tetragonal MnZnGe (P4/nmm) by DFT (r2SCAN) => volume 18 Å³ per atom
monoclinic Li$_3$MnBr$_2$Cl$_3$ (Pm) by r2SCAN+U => computed least direct gap 4.20 eV